First-principles data

## Mg3GeTe (R-3m)
an optimally tuned hybrid (PBE-based, with a spin-orbit correction) results
calculated direct–fundamental bandgap difference (optimally tuned hybrid functional): 0.72 eV

## Sr3Bi4Sb2O18 (P321)
an optimally tuned hybrid (PBE-based, with a spin-orbit correction) results
calculated direct–fundamental bandgap difference (optimally tuned hybrid functional): 0.05 eV

## Al2AsP (P-4m2)
an optimally tuned hybrid (PBE-based, with a spin-orbit correction) results
calculated direct–fundamental bandgap difference (optimally tuned hybrid functional): 0.21 eV

## ZnGa2GeAsP3 (Cm)
an optimally tuned hybrid (PBE-based, with a spin-orbit correction) results
calculated direct–fundamental bandgap difference (optimally tuned hybrid functional): 0.16 eV

## pyrochlore yttrium hafnate (Fd-3m)
an optimally tuned hybrid (PBE-based, with a spin-orbit correction) results
calculated direct–fundamental bandgap difference (optimally tuned hybrid functional): 0.00 eV

## K2VSbS5 (P2_1/m)
an optimally tuned hybrid (PBE-based, with a spin-orbit correction) results
calculated direct–fundamental bandgap difference (optimally tuned hybrid functional): 0.00 eV

## TaO(AsO4) (P2_1/c)
an optimally tuned hybrid (PBE-based, with a spin-orbit correction) results
calculated direct–fundamental bandgap difference (optimally tuned hybrid functional): 0.02 eV

## HgCdSi2As4 (I-4)
an optimally tuned hybrid (PBE-based, with a spin-orbit correction) results
calculated direct–fundamental bandgap difference (optimally tuned hybrid functional): 0.00 eV

## Ca3BiI3 (P2_1/m)
an optimally tuned hybrid (PBE-based, with a spin-orbit correction) results
calculated direct–fundamental bandgap difference (optimally tuned hybrid functional): 0.00 eV

## MgZrN2 (I4_1/amd)
an optimally tuned hybrid (PBE-based, with a spin-orbit correction) results
calculated direct–fundamental bandgap difference (optimally tuned hybrid functional): 0.00 eV

## perovskite BaZrS3 (Pnma)
an optimally tuned hybrid (PBE-based, with a spin-orbit correction) results
calculated direct–fundamental bandgap difference (optimally tuned hybrid functional): 0.00 eV

## Mg2Sn2AsP3 (C2)
an optimally tuned hybrid (PBE-based, with a spin-orbit correction) results
calculated direct–fundamental bandgap difference (optimally tuned hybrid functional): 0.00 eV

## TlSbO4 (P21/c)
an optimally tuned hybrid (PBE-based, with a spin-orbit correction) results
calculated direct–fundamental bandgap difference (optimally tuned hybrid functional): 0.10 eV

## 3R-cuprous aluminate
an optimally tuned hybrid (PBE-based, with a spin-orbit correction) results
calculated direct–fundamental bandgap difference (optimally tuned hybrid functional): 0.42 eV

## Ba4SrO5 (I4/m)
an optimally tuned hybrid (PBE-based, with a spin-orbit correction) results
calculated direct–fundamental bandgap difference (optimally tuned hybrid functional): 0.00 eV

## alpha-sodium molybdate
an optimally tuned hybrid (PBE-based, with a spin-orbit correction) results
calculated direct–fundamental bandgap difference (optimally tuned hybrid functional): 0.02 eV

## Ag3TaTe2Se2 (Cmm2)
an optimally tuned hybrid (PBE-based, with a spin-orbit correction) results
calculated direct–fundamental bandgap difference (optimally tuned hybrid functional): 0.55 eV

## phenacite-type zinc germanate
an optimally tuned hybrid (PBE-based, with a spin-orbit correction) results
calculated direct–fundamental bandgap difference (optimally tuned hybrid functional): 0.00 eV

## bismuth(III) oxide (P4_2/n)
an optimally tuned hybrid (PBE-based, with a spin-orbit correction) results
calculated direct–fundamental bandgap difference (optimally tuned hybrid functional): 0.27 eV

## RbCuHfS3 (Cmcm)
an optimally tuned hybrid (PBE-based, with a spin-orbit correction) results
calculated direct–fundamental bandgap difference (optimally tuned hybrid functional): 0.01 eV

## calcium pyroarsenate (P-1)
an optimally tuned hybrid (PBE-based, with a spin-orbit correction) results
calculated direct–fundamental bandgap difference (optimally tuned hybrid functional): 0.11 eV

## ZnBeO2 (Pna2_1)
an optimally tuned hybrid (PBE-based, with a spin-orbit correction) results
calculated direct–fundamental bandgap difference (optimally tuned hybrid functional): 0.00 eV

## Mg3SiTe (P6_3mc)
an optimally tuned hybrid (PBE-based, with a spin-orbit correction) results
calculated direct–fundamental bandgap difference (optimally tuned hybrid functional): 0.81 eV

## LiZn2GaO4 (Pmn2_1)
an optimally tuned hybrid (PBE-based, with a spin-orbit correction) results
calculated direct–fundamental bandgap difference (optimally tuned hybrid functional): 0.00 eV

## Sc6WO12 (R-3)
an optimally tuned hybrid (PBE-based, with a spin-orbit correction) results
calculated direct–fundamental bandgap difference (optimally tuned hybrid functional): 0.07 eV

## CH3NH3TlGe2Cl6 (P1)
an optimally tuned hybrid (PBE-based, with a spin-orbit correction) results
calculated direct–fundamental bandgap difference (optimally tuned hybrid functional): 0.06 eV

## Zn9Ge8Ta2O30 (R-3)
an optimally tuned hybrid (PBE-based, with a spin-orbit correction) results
calculated direct–fundamental bandgap difference (optimally tuned hybrid functional): 0.02 eV

## PtGe3O8 (C2/c)
an optimally tuned hybrid (PBE-based, with a spin-orbit correction) results
calculated direct–fundamental bandgap difference (optimally tuned hybrid functional): 0.11 eV

## GaAl5O9 (P3c1)
an optimally tuned hybrid (PBE-based, with a spin-orbit correction) results
calculated direct–fundamental bandgap difference (optimally tuned hybrid functional): 0.02 eV

## PbBe4TiO7 (P6_3mc)
an optimally tuned hybrid (PBE-based, with a spin-orbit correction) results
calculated direct–fundamental bandgap difference (optimally tuned hybrid functional): 0.01 eV

## MgBe12C5N2 (I-4m2)
an optimally tuned hybrid (PBE-based) results
calculated direct–fundamental bandgap difference (optimally tuned hybrid functional): 0.02 eV
tuned fraction of short-range exact exchange: 25.2 %
⟨r²⟩ − ⟨r⟩² of the Wannier function used for tuning: 1.87 Å²

## CuMgSiPN4 (I-4)
an optimally tuned hybrid (PBE-based, with a spin-orbit correction) results
calculated direct–fundamental bandgap difference (optimally tuned hybrid functional): 0.93 eV